Crystal	Symmetry	Method	Electron mean free path at 300 K [nm]
cubic ThOs2	Fd-3m, #227	phonons alone in PBEsol, at 300 K	2.7
Zr2GaAl5	Immm	phonons alone in PBEsol, at 300 K	18.3
Y2PoS	R-3m	phonons alone in PBEsol, at 300 K	18.1
cubic Y3MgN	Pm-3m, #221	phonons alone in r²SCAN, at 300 K	3.6